Calculated properties

TiMoN$_{2}$ [Imm2, #44] (biaxial ε$_{∥}$ = -2.4%, (001) plane) was studied in r2SCAN meta-GGA, where its energy relative to the unstrained cell equals 31.38 meV/atom and its mean in-plane stress, positive in tension equals -21.87 GPa. perovskite CsCdF3 (+2% biaxial strain in the (001) plane) was studied in DFT (PBEsol), where its energy relative to the unstrained cell equals 4.975 meV/atom and its mean in-plane stress, positive in tension equals 2.190 GPa. Within r²SCAN+D3(BJ), 2H-SnS$_{2}$ (+1% biaxial strain in (0001), no Poisson relaxation) is found to have an energy relative to the unstrained cell of 2.023 meV/atom and a mean in-plane stress, positive in tension of 1.653 GPa. Within PET-MAD-S 1.6 (machine-learned potential), zinc-blende CdSe [F-43m] (+2.4% biaxial strain in the (001) plane, other dimensions held) is found to have an energy relative to the unstrained cell of 10.03 meV/atom and a mean in-plane stress, positive in tension of 2.202 GPa. LiF (uniaxial ε_[001] = +3%, ε$_{⊥}$ = 0) was studied in PET-MAD-S 1.6 (machine-learned potential), where its energy relative to the unstrained cell equals 2.545 meV/atom and its uniaxial stress, positive in tension equals 3.156 GPa. wurtzite GaN [P63mc] (-3% uniaxial strain along [0001]) was studied in AM05, where its energy relative to the unstrained cell equals 10.82 meV/atom and its uniaxial stress, positive in tension equals -10.16 GPa. InN (+2.4% biaxial strain in (0001), no Poisson relaxation) was studied in DFT (PBEsol), where its energy relative to the unstrained cell equals 16.06 meV/atom and its mean in-plane stress, positive in tension equals 6.983 GPa. Within MEAM (force field), L1₁-ordered PtCu (biaxial ε$_{∥}$ = +1%, (0001) plane) is found to have an energy relative to the unstrained cell of 2.605 meV/atom and a mean in-plane stress, positive in tension of 2.938 GPa.